When an O atom (bonded to 1 In, 2 Ga and 1 Zn; to 1 In, 1 Ga and 1 Zn without the defect; 3.21 Å from the defect) at an O vacancy holding one H (charge -1; as H on metal; the missing O was bonded to 1 In and 3 Zn; nearest metals Ga at 1.5 Å, In at 1.8 Å, Zn at 2.5 Å, Zn at 2.6 Å and Zn at 3.3 Å) in amorphous In-Ga-Zn oxide (In:Ga:Zn = 1:1:4) is calculated with r2SCAN meta-GGA (remark: not checked against measurements; a learned potential made the glass; metals trap two of the electrons, and in HSE06 such forms are almost never as stable as charge +1; without the cell's charged background, about 0.2 eV higher per unit of positive charge; with the core hole its sign may differ), the initial-state O 1s binding-energy shift (relative to its element's mean in the defect-free film) is 0.09 eV and the initial-state O 1s binding-energy shift (relative to the same atom without the defect) is 0.00 eV.
When an O atom (neighbours In at 2.09 Å (which has 4 O), In at 2.10 Å (5 O), In at 2.14 Å (5 O); 2.46 Å from the defect) at an O vacancy holding one H (charge +1; as H on metal; the missing O was bonded to 3 In; nearest metals In at 1.9 Å, In at 2.1 Å, In at 2.1 Å, Zn at 3.2 Å and Zn at 3.4 Å) in InGaZnO4 in a low-density amorphous state at 4.75 g/cm³ is calculated with r2SCAN meta-GGA (remark: not checked against measurements; a learned potential made the glass; without the cell's charged background, about 0.2 eV higher per unit of positive charge; with the core hole its sign may differ), the initial-state O 1s binding-energy shift (relative to its element's mean in the defect-free film) is 0.15 eV and the initial-state O 1s binding-energy shift (relative to the same atom without the defect) is 0.74 eV.
When an O atom (bonded to 3 In; 3.65 Å from the defect) at interstitial H (charge -1; as a hydroxyl; nearest metals Ga at 2.4 Å, Zn at 2.6 Å, Ga at 2.6 Å, Ga at 2.6 Å and In at 2.9 Å) in amorphous oxide with a metal composition of In:Ga:Zn = 2:1:1 is calculated with r2SCAN meta-GGA (remark: not checked against measurements; a learned potential made the glass; the structure isn't a minimum in HSE06; metals trap two of the electrons, and in HSE06 such forms are almost never as stable as charge +1; includes a lasting rearrangement of the glass; without the cell's charged background, about 0.2 eV higher per unit of positive charge; with the core hole its sign may differ), the initial-state O 1s binding-energy shift (relative to its element's mean in the defect-free film) is -0.22 eV and the initial-state O 1s binding-energy shift (relative to the same atom without the defect) is -0.25 eV.
We ran r2SCAN meta-GGA on an O atom (bonded to 3 Ga; 3.25 Å from the defect) at interstitial H (charge +1; as a hydroxyl; nearest metals Ga at 2.4 Å, Ga at 2.6 Å, Ga at 2.6 Å, Ga at 2.8 Å and Ga at 3.4 Å) in amorphous ternary oxide containing gallium and zinc in a mole ratio of 5 to 1 (remark: not checked against measurements; a learned potential made the glass; includes a lasting rearrangement of the glass; without the cell's charged background, about 0.2 eV higher per unit of positive charge; with the core hole its sign may differ) and found that its initial-state O 1s binding-energy shift (relative to its element's mean in the defect-free film) is 0.01 eV and its initial-state O 1s binding-energy shift (relative to the same atom without the defect) is 0.10 eV.
We ran r2SCAN meta-GGA on an O atom (bonded to 1 In and 3 Zn; 3.28 Å from the defect) at an O vacancy holding one H (charge +1; as H on metal; the missing O was bonded to 2 Ga and 1 Zn; nearest metals Ga at 1.8 Å, Zn at 2.3 Å, Ga at 2.3 Å, Zn at 3.1 Å and Ga at 3.1 Å) in amorphous In-Ga-Zn oxide (In:Ga:Zn = 1:3:6) (remark: not checked against measurements; a learned potential made the glass; without the cell's charged background, about 0.2 eV higher per unit of positive charge; with the core hole its sign may differ) and found that its initial-state O 1s binding-energy shift (relative to its element's mean in the defect-free film) is 0.29 eV and its initial-state O 1s binding-energy shift (relative to the same atom without the defect) is 0.16 eV.
We ran r2SCAN meta-GGA on an O atom (bonded to 4 In; 3.39 Å from the defect) at an O vacancy (charge 0; the missing O was bonded to 3 In and 1 Zn; nearest metals In at 1.7 Å, In at 2.1 Å, Zn at 2.4 Å, In at 2.7 Å and Zn at 3.1 Å) in amorphous oxide with a metal composition of In:Ga:Zn = 4:2:3 (remark: not checked against measurements; a learned potential made the glass; it may ionize in a larger cell; with the core hole its sign may differ) and found that its initial-state O 1s binding-energy shift (relative to its element's mean in the defect-free film) is 0.62 eV and its initial-state O 1s binding-energy shift (relative to the same atom without the defect) is 0.02 eV.
When an O atom (bonded to 2 Ga and 2 Zn; 3.39 Å from the defect) (the higher in shift of 2 such) at an O vacancy holding one H (charge -1; as H on metal; the missing O was bonded to 2 Ga and 1 Zn; nearest metals Ga at 1.6 Å, Ga at 1.7 Å, Zn at 2.1 Å, Zn at 2.6 Å and Zn at 3.5 Å) in amorphous ternary oxide containing gallium and zinc in a mole ratio of 1 to 2 is calculated with r2SCAN meta-GGA (remark: not checked against measurements; a learned potential made the glass; metals trap two of the electrons, and in HSE06 such forms are almost never as stable as charge +1; without the cell's charged background, about 0.2 eV higher per unit of positive charge; with the core hole its sign may differ), the initial-state O 1s binding-energy shift (relative to its element's mean in the defect-free film) is 0.23 eV and the initial-state O 1s binding-energy shift (relative to the same atom without the defect) is 0.02 eV.
When an O atom (bonded to 4 In; 2.84 Å from the defect) at interstitial H (charge +1; as a hydroxyl; nearest metals In at 2.6 Å, In at 2.6 Å, In at 2.8 Å, In at 2.9 Å and In at 3.1 Å) in amorphous oxide with a metal composition of In:Ga:Zn = 3:1:1 is calculated with r2SCAN meta-GGA (remark: not checked against measurements; a learned potential made the glass; without the cell's charged background, about 0.2 eV higher per unit of positive charge; with the core hole its sign may differ), the initial-state O 1s binding-energy shift (relative to its element's mean in the defect-free film) is 0.30 eV and the initial-state O 1s binding-energy shift (relative to the same atom without the defect) is 0.07 eV.
When an O atom (bonded to 2 Ga and 1 Zn; 3.72 Å from the defect) at an O vacancy (charge 0; the missing O was bonded to 1 In, 1 Ga and 2 Zn; nearest metals Zn at 1.8 Å, Ga at 2.1 Å, In at 2.5 Å, Zn at 2.6 Å and Zn at 2.9 Å) in amorphous oxide with a metal composition of In:Ga:Zn = 1:1:2 is calculated with r2SCAN meta-GGA (remark: not checked against measurements; a learned potential made the glass; with the core hole its sign may differ), the initial-state O 1s binding-energy shift (relative to its element's mean in the defect-free film) is -0.32 eV and the initial-state O 1s binding-energy shift (relative to the same atom without the defect) is -0.17 eV.
When an O atom (bonded to 1 In and 2 Ga; 2.60 Å from the defect) at interstitial H (charge +1; as a hydroxyl; nearest metals Ga at 2.5 Å, Ga at 2.6 Å, In at 2.7 Å, In at 2.8 Å and In at 2.9 Å) in amorphous ternary oxide containing indium and gallium in a mole ratio of 2 to 1 is calculated with r2SCAN meta-GGA (remark: not checked against measurements; a learned potential made the glass; without the cell's charged background, about 0.2 eV higher per unit of positive charge; with the core hole its sign may differ), the initial-state O 1s binding-energy shift (relative to its element's mean in the defect-free film) is 0.11 eV and the initial-state O 1s binding-energy shift (relative to the same atom without the defect) is -0.10 eV.
We ran r2SCAN meta-GGA on an O atom (bonded to 2 Ga and 1 Zn; 2.77 Å from the defect) (the higher in shift of 2 such) at an O vacancy holding one H (charge -1; as H on metal; the missing O was bonded to 1 In, 1 Ga and 1 Zn; nearest metals Ga at 1.7 Å, In at 2.1 Å, Zn at 2.5 Å, Ga at 2.9 Å and Ga at 3.1 Å) in amorphous oxide with a metal composition of In:Ga:Zn = 1:2:1 (remark: not checked against measurements; a learned potential made the glass; it may ionize in a larger cell; metals trap two of the electrons, and in HSE06 such forms are almost never as stable as charge +1; without the cell's charged background, about 0.2 eV higher per unit of positive charge; with the core hole its sign may differ) and found that its initial-state O 1s binding-energy shift (relative to its element's mean in the defect-free film) is 0.21 eV and its initial-state O 1s binding-energy shift (relative to the same atom without the defect) is 0.14 eV.
We ran r2SCAN meta-GGA on an O atom (bonded to 2 In and 1 Ga; 2.98 Å from the defect) at an O vacancy holding one H (charge +1; as H on metal; the missing O was bonded to 2 In and 2 Ga; nearest metals In at 2.2 Å, Ga at 2.4 Å, Ga at 2.4 Å, In at 2.8 Å and Ga at 3.4 Å) in amorphous ternary oxide containing indium and gallium in a mole ratio of 1 to 1 (remark: not checked against measurements; a learned potential made the glass; without the cell's charged background, about 0.2 eV higher per unit of positive charge; with the core hole its sign may differ) and found that its initial-state O 1s binding-energy shift (relative to its element's mean in the defect-free film) is 0.08 eV and its initial-state O 1s binding-energy shift (relative to the same atom without the defect) is -0.02 eV.
We ran r2SCAN meta-GGA on an O atom (bonded to 3 In and 1 Zn; 2.59 Å from the defect) at interstitial H (charge -1; as H on metal; nearest metals Zn at 1.6 Å, In at 1.9 Å, Zn at 2.4 Å, Zn at 2.7 Å and In at 2.8 Å) in amorphous In-Zn oxide (In:Zn = 1:1) (remark: not checked against measurements; a learned potential made the glass; usually not the lowest form at this charge; without the cell's charged background, about 0.2 eV higher per unit of positive charge; with the core hole its sign may differ) and found that its initial-state O 1s binding-energy shift (relative to its element's mean in the defect-free film) is -0.25 eV and its initial-state O 1s binding-energy shift (relative to the same atom without the defect) is -0.36 eV.
We ran r2SCAN meta-GGA on an O atom (bonded to 4 In; 2.90 Å from the defect) at an O vacancy holding two H (charge 0; as two H on metals; the missing O was bonded to 3 In; nearest metals In at 1.9 Å, In at 2.1 Å, In at 2.1 Å, In at 3.7 Å and In at 3.7 Å) in amorphous ternary oxide containing indium and gallium in a mole ratio of 3 to 1 (remark: not checked against measurements; a learned potential made the glass; with the core hole its sign may differ) and found that its initial-state O 1s binding-energy shift (relative to its element's mean in the defect-free film) is 0.11 eV and its initial-state O 1s binding-energy shift (relative to the same atom without the defect) is -0.01 eV.
When an O atom (neighbours Ga at 1.92 Å (which has 5 O), Ga at 2.05 Å (5 O), In at 2.40 Å (7 O), In at 2.44 Å (6 O)) in amorphous oxide with a metal composition of In:Ga:Zn = 2:1:2 (undefected host, quenched structure no. 1) is calculated with r2SCAN meta-GGA (remark: not checked against measurements; a learned potential made the glass), the initial-state O 1s binding-energy shift (relative to its element's mean in the defect-free film) is -0.25 eV.
When an O atom (bonded to 2 In and 2 Zn; 2.91 Å from the defect) at interstitial H (charge -1; as a hydroxyl; nearest metals Zn at 2.3 Å, Ga at 2.5 Å, In at 2.5 Å, Zn at 2.7 Å and Ga at 2.8 Å) in amorphous In-Ga-Zn oxide (In:Ga:Zn = 4:1:1) is calculated with r2SCAN meta-GGA (remark: not checked against measurements; a learned potential made the glass; it may ionize in a larger cell; metals trap two of the electrons, and in HSE06 such forms are almost never as stable as charge +1; without the cell's charged background, about 0.2 eV higher per unit of positive charge; with the core hole its sign may differ), the initial-state O 1s binding-energy shift (relative to its element's mean in the defect-free film) is 0.03 eV and the initial-state O 1s binding-energy shift (relative to the same atom without the defect) is -0.46 eV.
When an O atom (bonded to 4 In; 2.94 Å from the defect) at an O vacancy (charge 0; the missing O was bonded to 2 In, 1 Ga and 1 Zn; nearest metals Ga at 1.6 Å, In at 1.7 Å, Zn at 2.1 Å, In at 2.5 Å and In at 3.5 Å) in amorphous In-Ga-Zn oxide (In:Ga:Zn = 2:3:1) is calculated with r2SCAN meta-GGA (remark: not checked against measurements; a learned potential made the glass; with the core hole its sign may differ), the initial-state O 1s binding-energy shift (relative to its element's mean in the defect-free film) is -0.36 eV and the initial-state O 1s binding-energy shift (relative to the same atom without the defect) is 0.06 eV.
When an O atom (bonded to 4 Ga; 2.65 Å from the defect) at interstitial H (charge -1; as H on metal; nearest metals Ga at 1.5 Å, Ga at 2.7 Å, Ga at 2.9 Å, Ga at 3.1 Å and Ga at 3.4 Å) in amorphous Ga2O3 is calculated with r2SCAN meta-GGA (remark: not checked against measurements; a learned potential made the glass; usually not the lowest form at this charge; without the cell's charged background, about 0.2 eV higher per unit of positive charge; with the core hole its sign may differ), the initial-state O 1s binding-energy shift (relative to its element's mean in the defect-free film) is 0.23 eV and the initial-state O 1s binding-energy shift (relative to the same atom without the defect) is -0.31 eV.
We ran r2SCAN meta-GGA on an O atom (bonded to 3 In; 2.72 Å from the defect) at an O vacancy holding two H (charge +2; as one H on metal and a hydroxyl; the missing O was bonded to 4 In; nearest metals In at 2.1 Å, In at 2.2 Å, In at 2.7 Å, In at 3.1 Å and In at 3.5 Å) in amorphous ternary oxide containing indium and zinc in a mole ratio of 2 to 1 (remark: not checked against measurements; a learned potential made the glass; without the cell's charged background, about 0.2 eV higher per unit of positive charge; with the core hole its sign may differ) and found that its initial-state O 1s binding-energy shift (relative to its element's mean in the defect-free film) is 0.04 eV and its initial-state O 1s binding-energy shift (relative to the same atom without the defect) is 0.23 eV.
We ran r2SCAN meta-GGA on an O atom (bonded to 3 In and 1 Zn; 3.19 Å from the defect) at an O vacancy (charge +2; the missing O was bonded to 2 In and 2 Zn; nearest metals In at 2.1 Å, Zn at 2.6 Å, Zn at 2.6 Å, In at 2.7 Å and Zn at 3.2 Å) in amorphous ternary oxide containing indium and zinc in a mole ratio of 1 to 3 (remark: not checked against measurements; a learned potential made the glass; includes a lasting rearrangement of the glass; without the cell's charged background, about 0.2 eV higher per unit of positive charge; with the core hole its sign may differ) and found that its initial-state O 1s binding-energy shift (relative to its element's mean in the defect-free film) is 0.26 eV and its initial-state O 1s binding-energy shift (relative to the same atom without the defect) is 0.41 eV.
We ran r2SCAN meta-GGA on an O atom (bonded to 1 In, 1 Ga and 1 Zn; 3.52 Å from the defect) at interstitial H (charge -1; as a hydroxyl; nearest metals Ga at 2.4 Å, Ga at 2.5 Å, Zn at 2.6 Å, Zn at 2.7 Å and In at 2.8 Å) in amorphous oxide with a metal composition of In:Ga:Zn = 1:3:2 (remark: not checked against measurements; a learned potential made the glass; metals trap two of the electrons, and in HSE06 such forms are almost never as stable as charge +1; without the cell's charged background, about 0.2 eV higher per unit of positive charge; with the core hole its sign may differ) and found that its initial-state O 1s binding-energy shift (relative to its element's mean in the defect-free film) is -0.61 eV and its initial-state O 1s binding-energy shift (relative to the same atom without the defect) is -0.63 eV.
When an O atom (bonded to 2 Ga and 1 Zn; 3.07 Å from the defect) at interstitial H (charge -1; as H on metal; nearest metals Zn at 1.6 Å, Ga at 2.2 Å, Ga at 2.4 Å, Ga at 2.9 Å and Ga at 3.0 Å) in amorphous ternary oxide containing gallium and zinc in a mole ratio of 1 to 1 is calculated with r2SCAN meta-GGA (remark: not checked against measurements; a learned potential made the glass; usually not the lowest form at this charge; without the cell's charged background, about 0.2 eV higher per unit of positive charge; with the core hole its sign may differ), the initial-state O 1s binding-energy shift (relative to its element's mean in the defect-free film) is 0.12 eV and the initial-state O 1s binding-energy shift (relative to the same atom without the defect) is -0.15 eV.
We ran r2SCAN meta-GGA on an O atom (bonded to 1 In, 1 Ga and 1 Zn; 3.53 Å from the defect) at interstitial H (charge +1; as a hydroxyl; nearest metals In at 2.5 Å, Zn at 2.5 Å, Zn at 2.5 Å, Ga at 2.7 Å and Ga at 3.0 Å) in amorphous oxide with a metal composition of In:Ga:Zn = 3:1:2 (remark: not checked against measurements; a learned potential made the glass; without the cell's charged background, about 0.2 eV higher per unit of positive charge; with the core hole its sign may differ) and found that its initial-state O 1s binding-energy shift (relative to its element's mean in the defect-free film) is -0.18 eV and its initial-state O 1s binding-energy shift (relative to the same atom without the defect) is -0.03 eV.
We ran r2SCAN meta-GGA on an O atom (of a hydroxyl; neighbours Ga at 1.94 Å (which has 4 O), In at 2.23 Å (6 O), In at 2.36 Å (6 O); H at 0.984 Å; 0.98 Å from the defect) at interstitial H (charge -1; as a hydroxyl; nearest metals Ga at 2.6 Å, In at 2.6 Å, Ga at 2.6 Å, In at 2.7 Å and Ga at 3.1 Å) in amorphous oxide with a metal composition of In:Ga:Zn = 2:2:1 (remark: not checked against measurements; a learned potential made the glass; it may ionize in a larger cell; metals trap two of the electrons, and in HSE06 such forms are almost never as stable as charge +1; without the cell's charged background, about 0.2 eV higher per unit of positive charge; with the core hole its sign may differ) and found that its initial-state O 1s binding-energy shift (relative to its element's mean in the defect-free film) is 1.58 eV and its initial-state O 1s binding-energy shift (relative to the same atom without the defect) is 1.81 eV.
When an O atom (bonded to 3 Ga; 3.57 Å from the defect) at an O vacancy holding two H (charge +2; as one H on metal and a hydroxyl; the missing O was bonded to 1 In and 2 Ga; nearest metals Ga at 1.6 Å, Ga at 2.0 Å, In at 2.6 Å, Ga at 3.2 Å and Ga at 3.3 Å) in amorphous oxide with a metal composition of In:Ga:Zn = 1:4:1 is calculated with r2SCAN meta-GGA (remark: not checked against measurements; a learned potential made the glass; without the cell's charged background, about 0.2 eV higher per unit of positive charge; with the core hole its sign may differ), the initial-state O 1s binding-energy shift (relative to its element's mean in the defect-free film) is -0.79 eV and the initial-state O 1s binding-energy shift (relative to the same atom without the defect) is 0.07 eV.